DFT results

We ran r2SCAN meta-GGA on a (211) slab of AlFeTm (space group Amm2, #38) and found that its specific surface energy is 1.57 J/m^2.